DFT results

DFT-HSE06 gives Co₂ScSi₂ in I4/mmm (remark: not checked against measurements; this method has a lower state, which isn't used) a ballistic conductance per area (across the (001) plane) of 0.647 ×10¹⁵ S/m², a ballistic conductance per area (across the (100) plane) of 0.429 ×10¹⁵ S/m², a ballistic conductance per area (across the (110) plane) of 0.412 ×10¹⁵ S/m², a ballistic conductance per area (across the (101) plane) of 0.462 ×10¹⁵ S/m², a ballistic conductance per area (across the (111) plane) of 0.436 ×10¹⁵ S/m² and a ballistic conductance per area (mean over all planes) of 0.504 ×10¹⁵ S/m². DFT-PBEsol gives MnP-type AsRh (r²SCAN geometry, b < a < c setting) a ballistic conductance per area (across the (001) plane) of 0.444 ×10¹⁵ S/m², a ballistic conductance per area (across the (100) plane) of 0.289 ×10¹⁵ S/m², a ballistic conductance per area (across the (010) plane) of 0.381 ×10¹⁵ S/m², a ballistic conductance per area (across the (110) plane) of 0.367 ×10¹⁵ S/m², a ballistic conductance per area (across the (101) plane) of 0.367 ×10¹⁵ S/m² and a ballistic conductance per area (across the (011) plane) of 0.406 ×10¹⁵ S/m².